{"compound": "AlBN2", "space_group": "P-4m2", "system": "+2% biaxial strain in the (001) plane", "method": "rSCAN", "calculated energy band gap [eV]": 3.3}
{"compound": "yttrium scandium gallium nitride (YSc4GaN6)", "space_group": "#164", "method": "r2SCAN meta-GGA", "reciprocal of the direction-averaged inverse hole effective mass [m₀]": 0.564, "VRH shear modulus G [GPa]": 125.5, "polycrystalline Young's modulus (Hill) [GPa]": 312.6, "elastic stiffness coefficient c11 [GPa]": 390.5, "elastic stiffness coefficient c12 [GPa]": 125.8}
{"compound": "ordered YNi2GeSb0.5As0.5", "space_group": "#38", "method": "PET-OMat-S (machine-learned potential)", "volume per atom [Å^3/atom]": 17}
{"compound": "Cu2SbPS8", "space_group": "#5", "method": "DFT-LDA", "volume per atom [Å^3/atom]": 22}
{"compound": "rubidium potassium copper antimonide (RbK4CuSb2)", "space_group": "#166", "method": "PBEsol+D3", "volume per atom [Å^3/atom]": 34}
{"compound": "KNa2Au3SbP", "space_group": "R3m", "system": "+1.6% biaxial strain in the (0001) plane", "method": "r2SCAN+rVV10", "E_strain [meV per atom]": 2.236, "avg. in-plane stress (+ = tension) [GPa]": 0.887}
{"compound": "lanthanum gold oxide (LaAuO2)", "space_group": "#166", "system": "(0001) biaxial strain, ε = +0.5%", "method": "DD-r2SCANH", "calculated lowest direct band-gap energy E_dir [eV]": 4.527}
{"compound": "BaCaC4N4S4", "space_group": "C2", "method": "HSE06 hybrid DFT", "calculated lowest direct band-gap energy E_dir [eV]": 4.726}
{"compound": "PdCu2 intermetallic", "space_group": "#139", "method": "EAM (force field)", "remark": "doubtful: it relaxed to a cell whose proportions differ from the given one's by over 8%", "volume per atom [Å^3/atom]": 13}
{"compound": "francium potassium bromide (FrK3Br4)", "space_group": "#65", "method": "DFT (PBEsol)", "remark": "without LO-TO splitting", "top zone-centre optical mode [1/cm]": 129}
{"compound": "PbZn2Te3", "space_group": "Imm2", "system": "on the lattice of HgZn2Te3", "method": "HSE06 hybrid DFT", "calculated lowest direct band-gap energy E_dir [eV]": 2.131}
{"compound": "rubidium tin hydride (RbSnH2)", "space_group": "#5", "method": "N12-SX", "volume per atom [Å^3/atom]": 29}
{"compound": "lithium scandium iridium phosphide (LiScIrP)", "space_group": "#216", "method": "RPA@r2SCAN", "formation enthalpy [eV atom⁻¹]": -0.7}
{"compound": "CSi2", "space_group": "#141", "method": "PET-MAD-S 1.6 (machine-learned potential)", "volume per atom [Å^3/atom]": 13}
{"compound": "γ-dimagnesium silicate", "method": "r2SCAN meta-GGA", "average κL at room temperature [W m⁻¹ K⁻¹]": 35.73, "directionally averaged lattice thermal conductivity at room temperature without isotope scattering [W m⁻¹ K⁻¹]": 36.98, "observed": "Mg2SiO4 (forsterite, Pnma): thermal conductivity = 5.573 W/(m K)"}
{"compound": "Sr2Pd3", "space_group": "Immm", "method": "HISS", "mean density of states in a window of roughly ±0.2 eV centred on EF [states/eV per atom]": 0.275}
{"compound": "Sr2As2O2Se3", "space_group": "#12", "method": "DD-r2SCANH+SOC", "calculated energy band gap [eV]": 1.4}
{"compound": "Hg2Zn5STe6", "space_group": "#160", "method": "DFT (PBEsol)", "remark": "without LO-TO splitting", "top zone-centre optical mode [1/cm]": 305}
{"compound": "ordered AgAlS0.5Se1.5", "space_group": "#5", "system": "uniaxially strained by +1.2% along [100]", "method": "OFR2", "volume per atom [Å^3/atom]": 23}
{"compound": "Sn3Se2I2", "space_group": "#12", "method": "OFR2", "formation enthalpy [eV atom⁻¹]": -0.5}
{"compound": "Zn2TiGeO6", "space_group": "#146", "method": "PBE0+SOC", "lowest q = 0 optical phonon frequency ν_opt (minus sign if imaginary) [1/cm]": 110.7}
{"compound": "elemental silicon", "space_group": "#12", "system": "under 2 GPa pressure", "method": "r2SCAN meta-GGA", "lowest q = 0 optical phonon frequency ν_opt (minus sign if imaginary) [1/cm]": 91.88}
{"compound": "Tl4AgBr3I2", "space_group": "#12", "method": "DFT (PBEsol)", "speed of sound (shear waves, polycrystal) [km/s]": 0.979, "θD from the mean sound velocity [K]": 100.5}
{"compound": "dimolybdenum trioxide", "space_group": "#167", "method": "DFT (PBEsol)", "volume per atom [Å^3/atom]": 10}
{"compound": "HgAlSeI", "space_group": "#156", "method": "DFT (PBEsol)", "remark": "doubtful: it relaxed to a cell whose proportions differ from the given one's by over 8%", "formation enthalpy [eV atom⁻¹]": -0.5}
{"compound": "Ca4SOF4", "space_group": "#12", "method": "r2SCAN meta-GGA", "calculated lowest direct band-gap energy E_dir [eV]": 4.746}
{"compound": "ordered Ga0.5Al0.5Sb", "space_group": "#115", "method": "PET-OMAD-S (machine-learned potential)", "elastic stiffness coefficient c44 [GPa]": 36.45, "Poisson's ratio νH in the Hill approximation": 0.257, "empirically predicted hardness HV [GPa]": 4.203, "aggregate compressional wave velocity VP [km/s]": 4.169, "speed of sound (shear waves, polycrystal) [km/s]": 2.384, "θD from the mean sound velocity [K]": 257.2, "observed": "Ga0.5Al0.5Sb (alloy, F-43m): Knoop hardness = 335 kgf/mm² (polycrystal)"}
{"compound": "K2BaTa2O7", "space_group": "I4/mmm", "system": "at 8 GPa", "method": "r2SCAN meta-GGA", "remark": "without LO-TO splitting", "top zone-centre optical mode [1/cm]": 854}
{"compound": "SrScAgSe3", "space_group": "Cmcm", "method": "HSE06 hybrid DFT", "volume per atom [Å^3/atom]": 24}
{"compound": "Y2S2Se", "space_group": "Immm", "method": "HSEsol", "calculated energy band gap [eV]": 2.7}
{"compound": "strontium rhodium germanide (SrRhGe3)", "space_group": "#107", "method": "HSE06 hybrid DFT", "calculated energy band gap [eV]": 0.0}
{"compound": "NaScRuH6", "space_group": "F-43m", "method": "r2SCAN+SOC", "calculated energy band gap [eV]": 2.8}